compound	symmetry	system	method	result
Sr6ZrO8	Fm-3m	P substituting for O (6-fold site), 6.25% P	LDA+SOC	total magnetic moment per cell 0.998 μ_B; largest single-site spin moment (m_max) 0.300 μ_B; largest single-atom μ_orb (magnitude) 0.001 μ_B
ScZr2Zn6	-	(10-10) slab, ~13 Å thick ({11-20} of the parent hexagonal lattice), outermost Zn replaced by In	GGA-PBEsol	⟨dNN⟩ 2.650 Å; separation of the outermost nuclei along the surface normal 11.78 Å; distance from a substituted site to the nearest host atom in the film 2.899 Å